Calculated properties

scalar-relativistic ωB97M-V predicts that an isolated Cl⁰–Cd⁰ atom pair (lowest electronic state found, relative to the separate atoms) (remark: not checked against measurements) has an interaction energy (1.3 Å apart) of 34.16 eV, an interaction energy (1.4 Å apart) of 22.11 eV, an interaction energy (1.5 Å apart) of 13.83 eV, an interaction energy (1.6 Å apart) of 8.155 eV, an interaction energy (1.8 Å apart) of 1.743 eV and an interaction energy (2 Å apart) of -0.977 eV.
scalar-relativistic Hartree-Fock gives an isolated pair of neutral Ni and Ge atoms (lowest electronic state found, relative to the separate atoms) (remark: not checked against measurements) an interaction energy (2 Å apart) of 0.994 eV.
scalar-relativistic MP2 predicts that an isolated Na⁰–Cd⁰ atom pair (lowest electronic state found, relative to the separate atoms) (remark: not checked against measurements) has an interaction energy (3 Å apart) of 0.072 eV.
scalar-relativistic Hartree-Fock predicts that an isolated pair of neutral S and Hf atoms (lowest electronic state found, relative to the separate atoms) (remark: not checked against measurements) has an interaction energy (0.6 Å apart) of 868.4 eV, an interaction energy (0.7 Å apart) of 512.4 eV and an interaction energy (0.8 Å apart) of 319.2 eV.
scalar-relativistic ωB97M-V predicts that an isolated pair of neutral He and Rb atoms (lowest electronic state found, relative to the separate atoms) (remark: not checked against measurements) has an interaction energy (1.3 Å apart) of 9.672 eV, an interaction energy (1.4 Å apart) of 6.909 eV, an interaction energy (1.5 Å apart) of 4.906 eV, an interaction energy (1.6 Å apart) of 3.468 eV, an interaction energy (1.8 Å apart) of 1.723 eV and an interaction energy (2 Å apart) of 0.868 eV.
scalar-relativistic MP2 gives an isolated Nb⁰–Pt⁰ atom pair (lowest electronic state found, relative to the separate atoms) (remark: not checked against measurements; lacks spin-orbit coupling, which matters here) an interaction energy (1.1 Å apart) of 145.8 eV, an interaction energy (1.2 Å apart) of 88.45 eV, an interaction energy (1.3 Å apart) of 52.74 eV, an interaction energy (1.4 Å apart) of 30.03 eV, an interaction energy (1.5 Å apart) of 15.70 eV and an interaction energy (2 Å apart) of -4.976 eV.
scalar-relativistic ωB97M-V predicts that an isolated C⁰–Rh⁰ atom pair (lowest electronic state found, relative to the separate atoms) (remark: not checked against measurements) has an interaction energy (1 Å apart) of 24.52 eV, an interaction energy (1.1 Å apart) of 10.34 eV, an interaction energy (1.2 Å apart) of 2.290 eV, an interaction energy (1.3 Å apart) of -2.184 eV and an interaction energy (1.4 Å apart) of -4.502 eV.
scalar-relativistic CCSD(T) gives an isolated Al⁰–Cl⁰ atom pair (lowest electronic state found, relative to the separate atoms) (remark: not checked against measurements) an interaction energy (0.125 Å apart) of 11142.7 eV, an interaction energy (0.15 Å apart) of 8163.1 eV, an interaction energy (0.2 Å apart) of 4740.5 eV, an interaction energy (0.25 Å apart) of 2979.2 eV, an interaction energy (0.3 Å apart) of 2007.6 eV and an interaction energy (0.35 Å apart) of 1439.5 eV.
scalar-relativistic r2SCAN gives an isolated Xe⁰–Au⁰ atom pair (lowest electronic state found, relative to the separate atoms) (remark: not checked against measurements) an interaction energy (0.9 Å apart) of 563.9 eV, an interaction energy (1 Å apart) of 357.1 eV, an interaction energy (1.1 Å apart) of 227.7 eV, an interaction energy (1.2 Å apart) of 146.4 eV, an interaction energy (1.3 Å apart) of 95.01 eV and an interaction energy (1.4 Å apart) of 62.15 eV.
scalar-relativistic MP2 gives an isolated pair of neutral Zn and Kr atoms (lowest electronic state found, relative to the separate atoms) (remark: not checked against measurements) an interaction energy (0.35 Å apart) of 4743.2 eV, an interaction energy (0.4 Å apart) of 3301.1 eV, an interaction energy (0.45 Å apart) of 2374.4 eV, an interaction energy (0.5 Å apart) of 1730.9 eV, an interaction energy (0.6 Å apart) of 980.3 eV and an interaction energy (0.7 Å apart) of 558.6 eV.
scalar-relativistic Hartree-Fock gives an isolated pair of neutral B and Fe atoms (lowest electronic state found, relative to the separate atoms) (remark: not checked against measurements) an interaction energy (0.35 Å apart) of 761.0 eV, an interaction energy (0.4 Å apart) of 544.1 eV, an interaction energy (0.45 Å apart) of 400.3 eV, an interaction energy (0.5 Å apart) of 297.8 eV, an interaction energy (0.6 Å apart) of 164.8 eV and an interaction energy (0.7 Å apart) of 93.09 eV.
scalar-relativistic LDA gives an isolated Ba⁰–Lu⁰ atom pair (lowest electronic state found, relative to the separate atoms) (remark: not checked against measurements) an interaction energy (0.4 Å apart) of 8421.9 eV, an interaction energy (0.45 Å apart) of 5793.0 eV, an interaction energy (0.5 Å apart) of 4119.0 eV, an interaction energy (0.6 Å apart) of 2234.9 eV, an interaction energy (0.7 Å apart) of 1266.6 eV and an interaction energy (0.8 Å apart) of 746.8 eV.
scalar-relativistic LDA gives an isolated Cr⁰–Ir⁰ atom pair (lowest electronic state found, relative to the separate atoms) (remark: not checked against measurements; lacks spin-orbit coupling, which matters here) an interaction energy (1.6 Å apart) of -0.965 eV, an interaction energy (1.8 Å apart) of -4.276 eV and an interaction energy (2 Å apart) of -4.684 eV.
scalar-relativistic Hartree-Fock predicts that an isolated Cd⁰–Ir⁰ atom pair (lowest electronic state found, relative to the separate atoms) (remark: not checked against measurements) has an interaction energy (0.4 Å apart) of 8190.6 eV, an interaction energy (0.45 Å apart) of 5675.8 eV, an interaction energy (0.5 Å apart) of 4055.1 eV, an interaction energy (0.6 Å apart) of 2224.2 eV, an interaction energy (0.7 Å apart) of 1277.5 eV and an interaction energy (0.8 Å apart) of 748.7 eV.
scalar-relativistic ωB97M-V gives an isolated pair of neutral Ru and Au atoms (lowest electronic state found, relative to the separate atoms) (remark: not checked against measurements) an interaction energy (0.4 Å apart) of 7857.4 eV, an interaction energy (0.45 Å apart) of 5460.3 eV, an interaction energy (0.5 Å apart) of 3890.3 eV, an interaction energy (0.6 Å apart) of 2129.4 eV, an interaction energy (0.7 Å apart) of 1229.6 eV and an interaction energy (0.8 Å apart) of 719.7 eV.
scalar-relativistic Hartree-Fock predicts that an isolated Pd⁰–Pt⁰ atom pair (lowest electronic state found, relative to the separate atoms) (remark: not checked against measurements) has an interaction energy (0.4 Å apart) of 8030.2 eV, an interaction energy (0.45 Å apart) of 5567.7 eV, an interaction energy (0.5 Å apart) of 3969.5 eV, an interaction energy (0.6 Å apart) of 2172.7 eV, an interaction energy (0.7 Å apart) of 1248.8 eV and an interaction energy (0.8 Å apart) of 727.6 eV.